Computed values

When thermal-mode ALD Ru on Ru(0001) (precursor: Ru(Me-amd)2(CO)<sub>2</sub>, co-reactant: HCOOH) (doses: 10 Pa for 2 s then 100 Pa for 10 s, with 5 s purges, Me-amd: N,N'-dimethylacetamidinate) is calculated with a mean-field microkinetic model on rev-vdW-DF2 (worse than guessing on published processes) (remark: this model missed its lab check; the precursor already loosens a ligand as it lands; the model has no sink for the precursor's carbon, so any that stays limits growth; self-limited growth, with solid C favoured), the net growth per cycle (GPC) of Ru at 300 °C is 1.7 atoms/nm².